Simulation summary

Calculations on AgHg2Au3S4 in P-1 with r2SCAN+rVV10 yield a magnetic moment per atom of 0.00 μB per atom.

Calculations on CuSe2 (copper diselenide) in R-3m with DFT (PBEsol) yield a ΔHf of -0.09 eV/atom. Experimentally, CuSe2 (phase not stated) has a formation enthalpy of -10.3 kcal/mol (298 K).